DFT results

zircon gadolinium orthovanadate
functional: DFT (r2SCAN)
modulus of elasticity in shear: 49 GPa
Young's modulus: 130 GPa

AlSc₃O₆ [Ia3̄, cubic]
functional: hybrid DFT (HSE06)
theoretical band gap: 4.80 eV

C11H15BF2 [P-1]
functional: HSE06+D3
theoretical band gap: 4.37 eV

zinc-blende gallium monoarsenide [F4̄3m, cubic]
functional: the relaxation of a second structure type (r²SCAN)
theoretical KS band gap in the NaCl structure: 0.00 eV

Fe₁₃Si₃ [Pm3̄m, cubic]
functional: DFT (r2SCAN)
theoretical band gap: 0.00 eV

TiZr₂N₂ [C2/m, monoclinic]
functional: DFT (r2SCAN)
modulus of elasticity in shear: 123 GPa
Young's modulus: 306 GPa

(131) In₇Ni₂La₃ surface [Cmmm, orthorhombic], no spin
functional: DFT (r2SCAN)
surface energy γ: 0.94 J/m2

(011̄2) Sn₂CuCoHf₂ surface [P3m1, trigonal], no spin
functional: DFT (r2SCAN)
surface energy γ: 1.71 J/m2

BiSnLa [P4/nmm, tetragonal]
functional: rev-vdW-DF2
magnetic moment: 0.00 μ_B/atom

KSnS3 [P-1]
functional: G0W0 with the Bethe-Salpeter equation (from r²SCAN)
lowest zero-momentum exciton energy EX (G0W0/BSE): 2.38 eV
first singlet exciton binding energy using G0W0 levels: 0.592 eV

CaRbAs [P4/nmm, tetragonal]
functional: r²SCAN+rVV10
E_f: -1.04 eV/atom

As₂Se₂S [C2/m, monoclinic]
functional: G0W0 with spin-orbit coupling
theoretical band gap: 0.98 eV
experimental value: As2Se2S (amorphous): optical gap 1.94 eV

NH₄Ni(HCO₂)₃ [P6₃, hexagonal]
functional: r²SCAN+rVV10
theoretical minimum direct band gap: 3.63 eV

Mo₂NbO₆ [P4₂/mnm, tetragonal]
functional: DFT (r2SCAN)
magnetic moment: 0.00 μ_B/atom

Fe3CoGa [Cm]
functional: r²SCAN+rVV10
volumetric mass density: 8.32 g cm⁻³
decomposition energy (negative if stable): 59 meV/atom
crystal binding energy relative to isolated atoms: 4.68 eV/atom
electronic density of states at the Fermi level N(EF): 0.45 per eV per atom

Sc₂Sr₃O₆ [I4/mmm, tetragonal]
functional: DFT (r2SCAN)
K0: 113 GPa

FeCrTeO6 [Cmmm]
functional: hybrid DFT (HSE06)
theoretical band gap: 3.01 eV

dimanganese arsenide [P4/nmm, tetragonal]
functional: DFT (r2SCAN)
remark: the magnetic order is undecided
maximum magnetic moment on an individual atom: 3.99 μ_B
saturation magnetisation μ_0M_s: 0.00 T
Fermi-level spin polarization magnitude: 0.00 %
FM stabilisation energy against the most favourable competing order: -121 meV per magnetic atom
experimental value: ordered moment 3.7 μB (for Mn, site I, neutron diffraction)

(111) Co₅Fe₃ surface [Cmmm, orthorhombic]
functional: DFT (r2SCAN)
WF: 4.37 eV

BaMg2P2 [P-3m1]
functional: DFT (r2SCAN)
volumetric mass density: 3.28 g cm⁻³
decomposition energy (negative if stable): -116 meV/atom
crystal binding energy relative to isolated atoms: 3.58 eV/atom

Pd₇Ba₃C₂ [R3̄m, rhombohedral]
functional: PBEsol+DMFT at 600 K with a fixed double counting
magnetic-ion share of the DMFT DOS at the gap edge where that share is smaller (0 if gapless or if a wide band sets the gap): 0.00 %

Cd₂SrP₂ [P3̄m1, trigonal]
functional: DFT (r2SCAN)
energy released on O₂ uptake: 7.83 eV per molecule
gravimetric O₂ uptake in the first step: 11.4 %

VTaO₅ [Pnma, orthorhombic]
functional: DFT (r2SCAN)
K0: 124 GPa

Al2SiO5 [Pnnm]
functional: hybrid DFT (HSE06)
E_f: -3.07 eV/atom
experimental value: formation enthalpy -3.3553 eV/atom (andalusite, 298.15 K)